Simulation summary

When monoclinic Pd3PtGe4 [Pm] is calculated with r2SCAN, the states at Fermi level with spin-orbit coupling is 0.27 per eV per atom.

We ran r2SCAN on Y2Pt3CuGa4 [P-4m2] and found that its states at Fermi level with spin-orbit coupling is 0.50 per eV per atom.

When orthorhombic CoRuIr4 [Cmc2_1] is calculated with r2SCAN, the states at Fermi level with spin-orbit coupling is 0.86 per eV per atom and the cohesive energy with spin-orbit coupling is 6.03 eV/atom.

When orthorhombic Ta4Ga2N [Pbam] is calculated with r2SCAN, the states at Fermi level with spin-orbit coupling is 0.30 per eV per atom.

We ran r2SCAN on tetragonal Pt5CdP [P4/mmm] and found that its states at Fermi level with spin-orbit coupling is 0.42 per eV per atom.

When AgMnSnSe4 [Imma] is calculated with r2SCAN, the states at Fermi level with spin-orbit coupling is 0.32 per eV per atom.

We ran r2SCAN on rhombohedral Cu3CrTe3S [R3m] and found that its states at Fermi level with spin-orbit coupling is 0.28 per eV per atom.

We ran r2SCAN on tetragonal Ti5NbSb2 [P-4m2] and found that its states at Fermi level with spin-orbit coupling is 0.63 per eV per atom.